| crystal | space group | case | experiment | method | remark | energy of formation [eV/atom] |
|---|---|---|---|---|---|---|
| Ga₆P₄SbAs | Pm, #6 | - | - | LDA | doubtful: it includes the strain energy of another functional's geometry | -0.31 |
| B33 ZrCu | - | - | - | GGA-PBEsol | - | -0.14 |
| Al₄PbBaTe₈ | P422, #89 | - | - | SevenNet-l3i5 (machine-learned potential) | - | -0.68 |
| Ru₃Ta | Pm-3m, #221 | - | - | PET-OMat-S (machine-learned potential) | - | -0.18 |
| NbZrHf₂Si₄ | Pmm2, #25 | - | - | PET-OMat-S (machine-learned potential) | - | -0.46 |
| B1 PbS | - | started as R3m | formation enthalpy = -0.5203 eV/atom (298 K) | GGA-PBEsol | - | -0.55 |
| Co2Te3 | R-3 | - | - | LDA | doubtful | -0.07 |
| FeBiO₃ | R3m, #160 | - | - | r²SCAN | - | -1.42 |
| CuTlI₃ | P6₃/mmc, #194 | - | - | PW91 | doubtful: it includes the strain energy of another functional's geometry | -0.35 |
| Cr₃Ta₂Si | P6₃/mmc, #194 | - | - | GGA-PBE | - | -0.38 |
| Sc3Fe2AlO9 | Cmmm | - | - | GGA-PBEsol | - | -2.31 |
| ordered ZnSe₀.₅Te₀.₅ | R-3m, #166 | - | - | GGA-PBE | - | -0.28 |
| O3-NaCrO2 | R-3m | - | formation enthalpy = -875.3 kJ/mol (298 K) | r²SCAN | not the ground state | -2.28 |
| SnMnN₂ | P3m1, #156 | - | - | r²SCAN | doubtful: it includes the strain energy of another functional's geometry | 0.04 |
| VSi | Pnma, #62 | - | - | GGA-PBE | - | -0.40 |
| VTi₂CN₂ | Imm2, #44 | - | - | PET-OMAD-S (machine-learned potential) | - | -1.44 |
| La2GeSiO7 | Cm | - | - | WC | - | -2.99 |
| Ni₂LaP₂ | I4/mmm, #139 | - | - | GGA-PBEsol | - | -1.08 |
| CoAuSe₂ | R3m, #160 | - | - | MACE-MPA-0 (machine-learned potential) | - | -0.01 |
| TiTaC2 | P4/mmm | - | - | r²SCAN | - | -0.95 |
| AgPt | P-6m2, #187 | - | - | GGA-PBEsol | - | -0.04 |
| HfZr3O8 | C222 | - | - | GGA-PBE | - | -3.47 |
| ordered Sn₀.₂Si₀.₃Ge₀.₅ | I-4m2, #119 | - | - | WC | - | 0.07 |
| InSc₂YN₄ | Pmm2, #25 | - | - | PET-OMAD-S (machine-learned potential) | - | -1.43 |
| Mg2PtCd | P63/mmc | - | - | PET-OMAD-S (machine-learned potential) | - | -0.45 |
| AlGa₂As₃ | Cm, #8 | - | - | GGA-PBEsol | doubtful: it includes the strain energy of another functional's geometry | -0.34 |
| Ni3CdGe4O8 | Pm | - | - | optB88-vdW | not the ground state; doubtful: it includes the strain energy of another functional's geometry | -0.99 |
| MoHfN₂ | P-3m1, #164 | - | - | LDA | doubtful: it includes the strain energy of another functional's geometry | -1.27 |
| BAlAsSb | Pmm2, #25 | - | - | LDA | - | 0.15 |
| Mg₃SSe₂ | P-3m1, #164 | - | - | LDA | - | -1.31 |
| TaNb3As2N2 | Pmm2 | - | - | rSCAN | doubtful: it includes the strain energy of another functional's geometry | -0.73 |
| Hf3Ti2N5 | R-3m | - | - | rSCAN | doubtful: it includes the strain energy of another functional's geometry | -1.98 |